First-principles data

an O vacancy near the interface of orthorhombic Hf0.5Zr0.5O2(100) on amorphous SiO2, 0.3 Å into the orthorhombic Hf0.5Zr0.5O2 from interface 2, total charge 0, reaction: the O vacancy + H2 → 2 H on its cations | r²SCAN+rVV10 (remark: one path at one site in one model; may include a change elsewhere in the stack; not checked against measurements) | initial-state energy relative to the isolated neutral site and gas-phase H2: -0.09 eV | TS energy referenced to the separated reactants, neutral site and gas-phase H2: 0.84 eV | FS energy referenced to the separated reactants, neutral site and gas-phase H2: -0.54 eV
oxygen vacancy (V_O) close to the interface of SnO(001) with amorphous Al2O3, 2.7 Å into the amorphous Al2O3 from interface 1, total charge 0, reaction: the O vacancy + H2 → 2 H on its cations | HISS (remark: one path at one site in one model; not checked against measurements) | initial-state energy relative to the isolated neutral site and gas-phase H2: 0.03 eV | TS energy referenced to the separated reactants, neutral site and gas-phase H2: 0.54 eV
regular Si-O bond near the interface of SiO2 on relaxed Si0.25Ge0.75(001), 2.1 Å into the amorphous SiO2 from interface 1, total charge 0, reaction: among the atoms of Si-O + H2, a step that breaks Si-O and H-H and forms Si-H and O-H | HISS (remark: one path at one site in one model; not checked against measurements) | initial-state energy relative to the isolated neutral site and gas-phase H2: 0.04 eV | FS energy referenced to the separated reactants, neutral site and gas-phase H2: 1.91 eV
V_O near the HfO2/Si(001) interface, 1.0 Å into the amorphous HfO2 from interface 2, the lower (001) face of Si against HfO2, total charge 0, reaction: the O vacancy + H2 → 2 H on its cations | r²SCAN+rVV10 (remark: one path at one site in one model; the H2 is bound to the site; may include a change elsewhere in the stack; not checked against measurements) | initial-state energy relative to the isolated neutral site and gas-phase H2: 0.51 eV | TS energy referenced to the separated reactants, neutral site and gas-phase H2: 0.57 eV | FS energy referenced to the separated reactants, neutral site and gas-phase H2: -0.83 eV
an O vacancy near the interface of Al2O3 on As-terminated In0.5Ga0.5As(001), 5.2 Å into the amorphous Al2O3 from interface 1, the upper As-terminated (001) face of In0.5Ga0.5As against Al2O3, total charge 0, reaction: the O vacancy + H2 → 2 H on its cations | HISS (remark: one path at one site in one model; not checked against measurements) | initial-state energy relative to the isolated neutral site and gas-phase H2: 0.57 eV | TS energy referenced to the separated reactants, neutral site and gas-phase H2: 1.00 eV | FS energy referenced to the separated reactants, neutral site and gas-phase H2: -1.06 eV
O-vacancy defect near the Hf0.5Zr0.5O2(100) (orthorhombic)/Al2O3 (amorphous) interface, 5.9 Å into the orthorhombic Hf0.5Zr0.5O2 from interface 1, total charge 0, reaction: among the atoms of the O vacancy + H2, a step that breaks Zr-H and Hf-H and forms Hf-H | DFT-HSE06 (remark: one path at one site in one model; the start was held apart, and is no minimum; not checked against measurements) | initial-state energy relative to the isolated neutral site and gas-phase H2: -0.26 eV
an O vacancy near the interface of amorphous Y2O3 on amorphous SiO2, 0.7 Å into the amorphous Y2O3 from interface 1, total charge 0, reaction: the O vacancy + H2 → 2 H on its cations | RPBE (remark: one path at one site in one model; the H2 is bound to the site; the start is hardly a minimum; not checked against measurements) | initial-state energy relative to the isolated neutral site and gas-phase H2: 1.15 eV